Calculated properties

Calculations on a neutral Si vacancy (site 7 of 8) in GeSi4 in R3m (30-atom cell) with r2SCAN yield a calculated gap between filled and empty levels of 0.000 eV. With LDA, we obtain for rhombohedral Ge1 Mg1 N2 in R3m, #160 a calculated gap between filled and empty levels of 0.193 eV. With PBE+D4, we obtain for a Sb atom occupying a Te lattice site (site 1 of 4) in rhombohedral ordered CdSe0.2Te0.8 in R3m, #160 (doped with 8.33% antimony) a calculated gap between filled and empty levels of 0.000 eV. Calculations on a Sn atom occupying a Ga lattice site in cubic As1 Ga4 N3 in P-43m, #215 (1 out of 16) with PW91 yield a calculated gap between filled and empty levels of 0.000 eV.